formula & symmetry & system & method & remark & result & expt. \\
\hline
monoclinic GeMg2O2Se2 & Cm & -1.5% uniaxial strain parallel to [010] & HSE06@PBE & - & calculated bandgap energy 1.57 eV & - \\
tetragonal O5SnW & I4mm & pressure: 6 GPa & HSE06@PBE & - & calculated bandgap energy 3.92 eV & - \\
rhombohedral AlInO6Sc2 & R3 & ordered R3 structure with 23% unlike-atom pairs & PBE & doubtful: it includes the strain energy of another functional's geometry & relative energy taking the R3 atomic ordering with 46% unlike-species pairs as zero 9.265 meV/atom & - \\
tetragonal HfNbO6Sr2 & P4/mmm & pressure: 6 GPa & r2SCAN & - & mean atomic volume 13.2 Å³ per atom & - \\
Au4VO4 & I-42m & - & PBE & - & electronic DOS in a window of about ±0.2 eV centered on the Fermi energy 0.356 states/eV per atom & - \\
chalcopyrite copper aluminum selenide & I-42d & - & PW91 & - & calculated minimum direct energy gap 0.985 eV & band gap = 2.72 eV (298 K, direct) \\
monoclinic NbTa5 & P2/m & (001) plane strained biaxially by +0.5% & r2SCAN & - & mean atomic volume 18.2 Å³ per atom & - \\
orthorhombic BrK2PPb & Cmmm & - & PET-OMAD-S (machine-learned potential) & without LO-TO splitting & highest optical phonon frequency at Γ 214 cm-1 & - \\